Computed values

Compound & Symmetry & System & Theory & Calculated electronic band gap [eV] \\
\hline
monoclinic C₁₁H₇N & P2₁ & at 6 GPa & N12-SX & 3.0 \\